Q: What does DFT (r2SCAN) give for the Mg-Zn-Ga compound MgZnGa$_{5}$ [P4/mmm] (remark: metallic, and in good metals electrons carry most of the heat)?
A: The Pugh ratio (K/G) is 5.94, the longitudinal wave speed c$_{L}$ is 3.56 km/s, the transverse sound velocity is 1.32 km/s, the average acoustic velocity is 1.50 km/s, the Debye characteristic temperature is 170 K and the κ$_{min}$ is 0.50 W/mK.

Task: estimate the r²SCAN+rVV10 result for Se$_{2}$S [P2$_{1}$].
Answer: Pugh ratio (K/G) 1.77, longitudinal wave speed c$_{L}$ 2.75 km/s, transverse sound velocity 1.56 km/s, average acoustic velocity 1.74 km/s, Debye characteristic temperature 173 K and κ$_{min}$ 0.37 W/mK

Q: What does DFT (r2SCAN) give for the Nb-Cr-Al compound Nb$_{5}$Cr$_{4}$Al [P4/mmm] (remark: metallic, and in good metals electrons carry most of the heat)?
A: The Pugh ratio (K/G) is 3.38, the longitudinal wave speed c$_{L}$ is 5.72 km/s, the transverse sound velocity is 2.64 km/s, the average acoustic velocity is 2.97 km/s, the Debye characteristic temperature is 357 K and the κ$_{min}$ is 0.99 W/mK.

Task: estimate the r²SCAN+U+rVV10 result for C10H16CoO10 [P-1].
Answer: Pugh ratio (K/G) 2.26, longitudinal wave speed c$_{L}$ 4.53 km/s, transverse sound velocity 2.39 km/s, average acoustic velocity 2.67 km/s, Debye characteristic temperature 391 K and κ$_{min}$ 1.3 W/mK

Q: What does DFT (r2SCAN) give for the Sc-Zr-Fe compound Sc$_{2}$Zr$_{3}$Fe$_{2}$ [C2/m] (remark: metallic, and in good metals electrons carry most of the heat)?
A: The Pugh ratio (K/G) is 2.38, the longitudinal wave speed c$_{L}$ is 4.87 km/s, the transverse sound velocity is 2.52 km/s, the average acoustic velocity is 2.83 km/s, the Debye characteristic temperature is 311 K and the κ$_{min}$ is 0.75 W/mK.

Task: estimate the r²SCAN+U result for GeV(BO$_{3}$)$_{2}$ [R$\bar{3}$].
Answer: Pugh ratio (K/G) 1.66, longitudinal wave speed c$_{L}$ 8.52 km/s, transverse sound velocity 4.92 km/s, average acoustic velocity 5.47 km/s, Debye characteristic temperature 783 K and κ$_{min}$ 2.4 W/mK

Q: What does DFT (r2SCAN) give for the V-Mo-Sn compound V$_{4}$Mo$_{3}$Sn [P4/mmm] (remark: metallic, and in good metals electrons carry most of the heat)?
A: The Pugh ratio (K/G) is 2.53, the longitudinal wave speed c$_{L}$ is 6.19 km/s, the transverse sound velocity is 3.15 km/s, the average acoustic velocity is 3.53 km/s, the Debye characteristic temperature is 426 K and the κ$_{min}$ is 1.1 W/mK.

Q: What does r²SCAN+rVV10 give for CuAl$_{5}$Te$_{8}$ (copper aluminum telluride) [P$\bar{4}$2m]?
A: The Pugh ratio (K/G) is 1.73, the longitudinal wave speed c$_{L}$ is 3.78 km/s, the transverse sound velocity is 2.16 km/s, the average acoustic velocity is 2.40 km/s, the Debye characteristic temperature is 229 K and the κ$_{min}$ is 0.47 W/mK.

Task: estimate the DFT (r2SCAN) result for the La-In-Sn compound La$_{2}$InSn [Amm2] (remark: metallic, and in good metals electrons carry most of the heat).
Answer: Pugh ratio (K/G) 1.80, longitudinal wave speed c$_{L}$ 3.82 km/s, transverse sound velocity 2.16 km/s, average acoustic velocity 2.40 km/s, Debye characteristic temperature 224 K and κ$_{min}$ 0.44 W/mK

Task: estimate the r²SCAN+U result for CoVAsO6 [P-31c].
Answer: Pugh ratio (K/G) 2.25, longitudinal wave speed c$_{L}$ 7.00 km/s, transverse sound velocity 3.70 km/s, average acoustic velocity 4.14 km/s, Debye characteristic temperature 571 K and κ$_{min}$ 1.7 W/mK

Task: estimate the DFT (r2SCAN) result for the Ti-Nb-Sn compound Ti$_{3}$NbSn$_{2}$ [Cmmm] (remark: metallic, and in good metals electrons carry most of the heat).
Answer: Pugh ratio (K/G) 2.29, longitudinal wave speed c$_{L}$ 5.25 km/s, transverse sound velocity 2.76 km/s, average acoustic velocity 3.09 km/s, Debye characteristic temperature 348 K and κ$_{min}$ 0.86 W/mK

Task: estimate the DFT (r2SCAN) result for SrRh2InGe [P4/nmm] (remark: metallic, and in good metals electrons carry most of the heat).
Answer: Pugh ratio (K/G) 2.71, longitudinal wave speed c$_{L}$ 4.52 km/s, transverse sound velocity 2.25 km/s, average acoustic velocity 2.52 km/s, Debye characteristic temperature 276 K and κ$_{min}$ 0.68 W/mK

Q: What does DFT (r2SCAN) give for the Mg-Al compound Mg$_{3}$Al$_{8}$ [C2/m] (remark: metallic, and in good metals electrons carry most of the heat)?
A: The Pugh ratio (K/G) is 1.99, the longitudinal wave speed c$_{L}$ is 6.96 km/s, the transverse sound velocity is 3.81 km/s, the average acoustic velocity is 4.25 km/s, the Debye characteristic temperature is 488 K and the κ$_{min}$ is 1.2 W/mK.

Task: estimate the DFT (r2SCAN) result for SrCoCuGe$_{2}$ (strontium cobalt copper germanide) [I$\bar{4}$m2] (remark: metallic, and in good metals electrons carry most of the heat).
Answer: Pugh ratio (K/G) 1.49, longitudinal wave speed c$_{L}$ 4.76 km/s, transverse sound velocity 2.83 km/s, average acoustic velocity 3.13 km/s, Debye characteristic temperature 355 K and κ$_{min}$ 0.84 W/mK

Task: estimate the DFT (r2SCAN) result for Y$_{2}$Fe$_{3}$Si$_{5}$ (yttrium iron silicide) [P4/mnc] (remark: metallic, and in good metals electrons carry most of the heat).
Answer: Pugh ratio (K/G) 1.30, longitudinal wave speed c$_{L}$ 7.16 km/s, transverse sound velocity 4.41 km/s, average acoustic velocity 4.87 km/s, Debye characteristic temperature 593 K and κ$_{min}$ 1.5 W/mK

Q: What does DFT (r2SCAN) give for Sc8Cu2Au [C2/m] (remark: metallic, and in good metals electrons carry most of the heat)?
A: The Pugh ratio (K/G) is 2.09, the longitudinal wave speed c$_{L}$ is 4.80 km/s, the transverse sound velocity is 2.60 km/s, the average acoustic velocity is 2.90 km/s, the Debye characteristic temperature is 312 K and the κ$_{min}$ is 0.73 W/mK.

Q: What does DFT (r2SCAN) give for Nd(IO$_{3}$)$_{3}$ [P2$_{1}$/c]?
A: The Pugh ratio (K/G) is 1.50, the longitudinal wave speed c$_{L}$ is 3.56 km/s, the transverse sound velocity is 2.12 km/s, the average acoustic velocity is 2.34 km/s, the Debye characteristic temperature is 280 K and the κ$_{min}$ is 0.70 W/mK.

Task: estimate the DFT (r2SCAN) result for Ti$_{4}$SbAs$_{2}$P [P$\bar{3}$m1] (remark: metallic, and in good metals electrons carry most of the heat).
Answer: Pugh ratio (K/G) 1.67, longitudinal wave speed c$_{L}$ 5.92 km/s, transverse sound velocity 3.41 km/s, average acoustic velocity 3.79 km/s, Debye characteristic temperature 431 K and κ$_{min}$ 1.0 W/mK

Task: estimate the DFT (r2SCAN) result for Sr7Ca5 [Cmmm] (remark: metallic, and in good metals electrons carry most of the heat).
Answer: Pugh ratio (K/G) 1.92, longitudinal wave speed c$_{L}$ 3.28 km/s, transverse sound velocity 1.82 km/s, average acoustic velocity 2.02 km/s, Debye characteristic temperature 163 K and κ$_{min}$ 0.28 W/mK

Task: estimate the r²SCAN+U result for Ba2Cu2VF12 [P-1].
Answer: Pugh ratio (K/G) 2.44, longitudinal wave speed c$_{L}$ 4.18 km/s, transverse sound velocity 2.15 km/s, average acoustic velocity 2.41 km/s, Debye characteristic temperature 301 K and κ$_{min}$ 0.83 W/mK

Task: estimate the r²SCAN+rVV10 result for SrTa4S8 [P-1] (remark: metallic, and in good metals electrons carry most of the heat).
Answer: Pugh ratio (K/G) 1.63, longitudinal wave speed c$_{L}$ 4.16 km/s, transverse sound velocity 2.42 km/s, average acoustic velocity 2.68 km/s, Debye characteristic temperature 294 K and κ$_{min}$ 0.68 W/mK

Task: estimate the DFT (r2SCAN) result for the La-In compound LaIn$_{7}$ [Fm$\bar{3}$m] (remark: metallic, and in good metals electrons carry most of the heat).
Answer: Pugh ratio (K/G) 2.75, longitudinal wave speed c$_{L}$ 3.08 km/s, transverse sound velocity 1.52 km/s, average acoustic velocity 1.71 km/s, Debye characteristic temperature 170 K and κ$_{min}$ 0.38 W/mK

Task: estimate the DFT (r2SCAN) result for the Mg-Ru-Ir compound MgRuIr$_{2}$ [P4/mmm] (remark: metallic, and in good metals electrons carry most of the heat).
Answer: Pugh ratio (K/G) 1.66, longitudinal wave speed c$_{L}$ 5.28 km/s, transverse sound velocity 3.05 km/s, average acoustic velocity 3.39 km/s, Debye characteristic temperature 413 K and κ$_{min}$ 1.1 W/mK

Q: What does DFT (r2SCAN) give for Mg2ZnIn8 [P4/mmm] (remark: metallic, and in good metals electrons carry most of the heat)?
A: The Pugh ratio (K/G) is 6.28, the longitudinal wave speed c$_{L}$ is 2.91 km/s, the transverse sound velocity is 1.06 km/s, the average acoustic velocity is 1.20 km/s, the Debye characteristic temperature is 123 K and the κ$_{min}$ is 0.33 W/mK.

Task: estimate the DFT (r2SCAN) result for La$_{4}$As$_{2}$O$_{3}$S$_{6}$ [Iba2].
Answer: Pugh ratio (K/G) 1.93, longitudinal wave speed c$_{L}$ 4.14 km/s, transverse sound velocity 2.29 km/s, average acoustic velocity 2.55 km/s, Debye characteristic temperature 268 K and κ$_{min}$ 0.60 W/mK

Task: estimate the DFT (r2SCAN) result for the Hf-Be compound Hf$_{2}$Be$_{17}$ [R$\bar{3}$m] (remark: metallic, and in good metals electrons carry most of the heat).
Answer: Pugh ratio (K/G) 0.85, longitudinal wave speed c$_{L}$ 8.42 km/s, transverse sound velocity 5.70 km/s, average acoustic velocity 6.22 km/s, Debye characteristic temperature 882 K and κ$_{min}$ 2.5 W/mK

Q: What does DFT (r2SCAN) give for the Ca-In-Sn compound CaInSn [P6$_{3}$/mmc] (remark: metallic, and in good metals electrons carry most of the heat)?
A: The Pugh ratio (K/G) is 1.69, the longitudinal wave speed c$_{L}$ is 3.75 km/s, the transverse sound velocity is 2.16 km/s, the average acoustic velocity is 2.40 km/s, the Debye characteristic temperature is 233 K and the κ$_{min}$ is 0.48 W/mK.

Task: estimate the DFT (r2SCAN) result for CoNb$_{4}$C$_{2}$S$_{4}$ [P2/m] (remark: metallic, and in good metals electrons carry most of the heat).
Answer: Pugh ratio (K/G) 1.51, longitudinal wave speed c$_{L}$ 6.43 km/s, transverse sound velocity 3.82 km/s, average acoustic velocity 4.23 km/s, Debye characteristic temperature 514 K and κ$_{min}$ 1.3 W/mK

Q: What does DFT (r2SCAN) give for VWMoMn [F-43m] (remark: metallic, and in good metals electrons carry most of the heat)?
A: The Pugh ratio (K/G) is 1.55, the longitudinal wave speed c$_{L}$ is 5.37 km/s, the transverse sound velocity is 3.16 km/s, the average acoustic velocity is 3.50 km/s, the Debye characteristic temperature is 429 K and the κ$_{min}$ is 1.1 W/mK.

Q: What does DFT (r2SCAN) give for the Ca-Sc-Rh compound CaSc$_{2}$Rh$_{3}$ [P4/mmm] (remark: metallic, and in good metals electrons carry most of the heat)?
A: The Pugh ratio (K/G) is 2.29, the longitudinal wave speed c$_{L}$ is 5.10 km/s, the transverse sound velocity is 2.68 km/s, the average acoustic velocity is 3.00 km/s, the Debye characteristic temperature is 344 K and the κ$_{min}$ is 0.86 W/mK.

Task: estimate the DFT (r2SCAN) result for double perovskite La$_{2}$MgIrO$_{6}$.
Answer: Pugh ratio (K/G) 2.41, longitudinal wave speed c$_{L}$ 5.60 km/s, transverse sound velocity 2.89 km/s, average acoustic velocity 3.24 km/s, Debye characteristic temperature 416 K and κ$_{min}$ 1.2 W/mK

Q: What does DFT (r2SCAN) give for the Hf-Ta compound HfTa$_{5}$ [Cmmm] (remark: metallic, and in good metals electrons carry most of the heat)?
A: The Pugh ratio (K/G) is 3.04, the longitudinal wave speed c$_{L}$ is 4.00 km/s, the transverse sound velocity is 1.91 km/s, the average acoustic velocity is 2.15 km/s, the Debye characteristic temperature is 241 K and the κ$_{min}$ is 0.62 W/mK.